Simulation summary

aqueous conversion of [Cu(C6H12NO4)(H2O)2]⁺ (distorted octahedral, doublet, ligand bound by 2 alcohol OH, 1 amine N and 1 carboxyl O, protonated at coordinated alcohol O ×2) to [Cu(C6H12NO4)(H2O)3]⁺ (octahedral, doublet, ligand bound by 1 alcohol OH, 1 amine N and 1 carboxyl O, protonated at alcohol O and coordinated alcohol O), balanced by liquid water; ligand, in any protonation state: bicinate / PBE0-D3(BJ)/SMD//B3LYP-D4 with no outer waters (remark: not checked against measurements) / standard-state Gibbs free energy change (25 °C) 17.2 kJ mol⁻¹
aqueous conversion of [Sn(C6H4O7)(H2O)]²⁻ (distorted seesaw, singlet, ligand bound by 1 alcohol O and 2 carboxyl O) to [Sn(C6H4O7)]²⁻ (trigonal pyramidal, singlet, ligand bound by 1 alcohol O and 2 carboxyl O), balanced by liquid water; ligand, in any protonation state: citrate / LC-ωPBE-D3(BJ)/SMD//B3LYP-D4 with no outer waters (remark: not checked against measurements) / standard-state Gibbs free energy change (25 °C) 9.7 kJ mol⁻¹
aqueous conversion of [Y(C2H5O7P2)(H2O)6] (square antiprismatic, singlet, ligand bound by 2 phosphoryl O, protonated at alcohol O and phosphoryl O) to [Y(C2H5O7P2)(H2O)6] (dodecahedral, singlet, ligand bound by 2 phosphoryl O, protonated at alcohol O and phosphoryl O), ligand, in any protonation state: 1-hydroxyethane-1,1-diphosphonate / ωB97M-V/SMD//B3LYP-D4 with 12 explicit outer waters and a learned potential's vibrations (remark: not checked against measurements; unsure by about 10 kJ/mol) / standard-state Gibbs free energy change (25 °C) 11.0 kJ mol⁻¹
the aqueous conversion of [Ag(C2O4)(OH)]²⁻ (linear, singlet, ligand bound by 1 carboxyl O) to [Ag(C2O4)(OH)]²⁻ (T-shaped, singlet, ligand bound by 2 carboxyl O), ligand, in any protonation state: oxalate / LC-ωPBE-D3(BJ)/SMD//B3LYP-D4 with no outer waters (remark: not checked against measurements) / standard-state Gibbs free energy change (25 °C) 3.6 kJ mol⁻¹
aqueous conversion of [Ta(C2O4)3(H2O)2]⁻ (dodecahedral, singlet, ligand bound by 6 carboxyl O) to [Ta(C2HO4)(C2O4)2(OH)(H2O)]⁻ (pentagonal bipyramidal, singlet, ligand bound by 5 carboxyl O, protonated at carboxyl O), balanced by liquid water; ligand, in any protonation state: oxalate / LC-ωPBE-D3(BJ)/SMD//B3LYP-D4 with no outer waters (remark: not checked against measurements) / standard-state Gibbs free energy change (25 °C) 3.6 kJ mol⁻¹
aqueous conversion of [MoO3(HPO4)]²⁻ (tetrahedral, singlet, ligand bound by 1 phosphoryl O, protonated at phosphoryl O) to [MoO3(HPO4)(H2O)]²⁻ (octahedral, singlet, ligand bound by 2 phosphoryl O, protonated at phosphoryl O), balanced by liquid water; ligand, in any protonation state: phosphate / PBE0-D3(BJ)/SMD//B3LYP-D4 with no outer waters (remark: not checked against measurements) / standard-state Gibbs free energy change (25 °C) 24.8 kJ mol⁻¹
aqueous conversion of [Hg(C2O4)2(H2O)2]²⁻ (distorted square pyramidal, singlet, ligand bound by 3 carboxyl O) to [Hg(C2O4)2]²⁻ (tetrahedral, singlet, ligand bound by 4 carboxyl O), balanced by liquid water; ligand, in any protonation state: oxalate / PBE0-D3(BJ)/SMD//B3LYP-D4 with no outer waters (remark: not checked against measurements) / standard-state Gibbs free energy change (25 °C) -16.7 kJ mol⁻¹
aqueous conversion of [Bi(C2HO4)(H2O)6]²⁺ (dodecahedral, singlet, ligand bound by 2 carboxyl O, protonated at carboxyl O) to [Bi(C2HO4)(H2O)7]²⁺ (dodecahedral, singlet, ligand bound by 1 carboxyl O, protonated at carboxyl O), balanced by liquid water; ligand, in any protonation state: oxalate / r2SCAN-D4/SMD//B3LYP-D4 with no outer waters (remark: not checked against measurements) / standard-state Gibbs free energy change (25 °C) 20.4 kJ mol⁻¹
aqueous conversion of [WF3(OH)2(H2O)]⁻ (octahedral, triplet) to [WF3(OH)2]⁻ (trigonal bipyramidal, triplet), balanced with H2O(l) / LC-ωPBE-D3(BJ)/SMD//B3LYP-D4 with no outer waters (remark: not checked against measurements; a species may have a lower form) / standard-state Gibbs free energy change (25 °C) 16.2 kJ mol⁻¹
aqueous conversion of [AsO2(H3SiO4)2]⁻ (tetrahedral, singlet, ligand bound by 2 O, protonated at O ×6) to [AsO(H3SiO4)2(OH)2]⁻ (trigonal bipyramidal, singlet, ligand bound by 2 O, protonated at O ×6), balanced by liquid water; ligand, in any protonation state: silicate / LC-ωPBE-D3(BJ)/SMD//B3LYP-D4 with no outer waters (remark: not checked against measurements) / standard-state Gibbs free energy change (25 °C) 28.2 kJ mol⁻¹
aqueous conversion of [Sn(C3H3O4)(H2O)3]⁺ (distorted seesaw, singlet, ligand bound by 1 carboxyl O, protonated at carboxyl O) to [Sn(C3H3O4)(H2O)4]⁺ (square pyramidal, singlet, ligand bound by 1 carboxyl O, protonated at carboxyl O), balanced by liquid water; ligand, in any protonation state: malonate / PBE0-D3(BJ)/SMD//B3LYP-D4 with no outer waters (remark: not checked against measurements) / standard-state Gibbs free energy change (25 °C) 5.1 kJ mol⁻¹
aqueous conversion of [Ba(C5H7O2)(H2O)7]⁺ (distorted capped square antiprismatic, singlet, ligand bound by 2 carbonyl O) to [Ba(C5H7O2)(H2O)6]⁺ (dodecahedral, singlet, ligand bound by 2 carbonyl O), balanced by liquid water; ligand, in any protonation state: acetylacetonate / PBE0-D3(BJ)/SMD//B3LYP-D4 with no outer waters (remark: not checked against measurements) / standard-state Gibbs free energy change (25 °C) -7.4 kJ mol⁻¹
the aqueous conversion of [Bi(C2H3N3)2(H2O)6]³⁺ (square antiprismatic, singlet, ligand bound by 2 ring N, protonated at ring N ×2) to [Bi(C2H3N3)2(H2O)5]³⁺ (pentagonal bipyramidal, singlet, ligand bound by 2 ring N, protonated at ring N ×2), balanced by liquid water; ligand, in any protonation state: 1,2,4-triazole / r2SCAN-D4/SMD//B3LYP-D4 with no outer waters (remark: not checked against measurements) / standard-state Gibbs free energy change (25 °C) 9.9 kJ mol⁻¹
the aqueous conversion of [Sr(C2O4)(OH)(H2O)5]⁻ (distorted dodecahedral, singlet, ligand bound by 2 carboxyl O) to [Sr(C2O4)(OH)(H2O)4]⁻ (capped trigonal prismatic, singlet, ligand bound by 2 carboxyl O), balanced by liquid water; ligand, in any protonation state: oxalate / r2SCAN-D4/SMD//B3LYP-D4 with no outer waters (remark: not checked against measurements) / standard-state Gibbs free energy change (25 °C) 1.9 kJ mol⁻¹
aqueous conversion of [Mg(C2H3O2)(OH)(H2O)4] (octahedral, singlet, ligand bound by 1 carboxyl O) to [Mg(C2H3O2)(OH)(H2O)2] (trigonal bipyramidal, singlet, ligand bound by 2 carboxyl O), balanced by liquid water; ligand, in any protonation state: acetate / PBE0-D3(BJ)/SMD//B3LYP-D4 with no outer waters (remark: not checked against measurements) / standard-state Gibbs free energy change (25 °C) 1.4 kJ mol⁻¹
aqueous conversion of [TeO2(C2H4NO2)2(OH)]⁻ (distorted octahedral, singlet, ligand bound by 2 amine N and 1 carboxyl O) to [TeO(C2H4NO2)2(OH)3]⁻ (octahedral, singlet, ligand bound by 2 amine N), balanced by liquid water; ligand, in any protonation state: glycinate / PBE0-D3(BJ)/SMD//B3LYP-D4 with no outer waters (remark: not checked against measurements) / standard-state Gibbs free energy change (25 °C) 7.7 kJ mol⁻¹
the aqueous conversion of [Ce(C2O4)2(OH)(H2O)2]²⁻ (distorted capped trigonal prismatic, doublet, ligand bound by 4 carboxyl O) to [Ce(C2O4)2(OH)]²⁻ (trigonal bipyramidal, doublet, ligand bound by 4 carboxyl O), balanced by liquid water; ligand, in any protonation state: oxalate / PBE0-D3(BJ)/SMD//B3LYP-D4 with no outer waters (remark: not checked against measurements) / standard-state Gibbs free energy change (25 °C) -8.7 kJ mol⁻¹
aqueous conversion of [Mn(C2H8N2)(OH)(H2O)2]⁺ (distorted trigonal bipyramidal, sextet, ligand bound by 2 amine N) to [Mn(C2H8N2)(OH)(H2O)4]⁺ (octahedral, sextet, ligand bound by 1 amine N), balanced by liquid water; ligand, in any protonation state: ethylenediamine / r2SCAN-D4/SMD//B3LYP-D4 with no outer waters (remark: not checked against measurements) / standard-state Gibbs free energy change (25 °C) 19.1 kJ mol⁻¹
the aqueous conversion of [Hf(H2P2O7)(OH)2(H2O)4] (capped trigonal prismatic, singlet, ligand bound by 1 phosphoryl O, protonated at phosphoryl O ×2) to [Hf(H2P2O7)(OH)2(H2O)3] (pentagonal bipyramidal, singlet, ligand bound by 2 phosphoryl O, protonated at phosphoryl O ×2), balanced by liquid water; ligand, in any protonation state: pyrophosphate / LC-ωPBE-D3(BJ)/SMD//B3LYP-D4 with no outer waters (remark: not checked against measurements) / standard-state Gibbs free energy change (25 °C) -13.4 kJ mol⁻¹
the aqueous conversion of [SnCl2(H2O)] (trigonal pyramidal, singlet) to [SnCl2(H2O)2] (seesaw, singlet), balanced by liquid water / LC-ωPBE-D3(BJ)/SMD//B3LYP-D4 with no outer waters (remark: not checked against measurements) / standard-state Gibbs free energy change (25 °C) 5.4 kJ mol⁻¹
aqueous conversion of [HfF(OH)4(H2O)]⁻ (octahedral, singlet) to [HfF(OH)4(H2O)2]⁻ (capped trigonal prismatic, singlet), balanced with H2O(l) / ωB97M-V/SMD//B3LYP-D4 with 12 explicit outer waters and a learned potential's vibrations (remark: not checked against measurements; unsure by about 10 kJ/mol) / standard-state Gibbs free energy change (25 °C) 13.0 kJ mol⁻¹
aqueous conversion of [Ca(HSO4)(H2O)7]⁺ (square antiprismatic, singlet, ligand bound by 1 sulfuryl O, protonated at sulfuryl O) to [Ca(HSO4)(H2O)6]⁺ (dodecahedral, singlet, ligand bound by 2 sulfuryl O, protonated at sulfuryl O), balanced by liquid water; ligand, in any protonation state: sulfate / LC-ωPBE-D3(BJ)/SMD//B3LYP-D4 with no outer waters (remark: not checked against measurements) / standard-state Gibbs free energy change (25 °C) -1.5 kJ mol⁻¹
aqueous conversion of [CuF4(H2O)2]⁻ (octahedral, triplet) to [CuF4(H2O)]⁻ (square pyramidal, singlet), balanced with H2O(l) / LC-ωPBE-D3(BJ)/SMD//B3LYP-D4 with no outer waters (remark: not checked against measurements) / standard-state Gibbs free energy change (25 °C) -17.0 kJ mol⁻¹
the aqueous conversion of [Ru(HO2)3(H2O)3]⁺ (distorted octahedral, singlet, ligand bound by 3 O, protonated at O ×3) to [Ru(HO2)3(H2O)3]⁺ (octahedral, triplet, ligand bound by 3 O, protonated at O ×3), ligand, in any protonation state: peroxide / LC-ωPBE-D3(BJ)/SMD//B3LYP-D4 with no outer waters (remark: not checked against measurements; a structure keeps a stray imaginary mode) / standard-state Gibbs free energy change (25 °C) 6.1 kJ mol⁻¹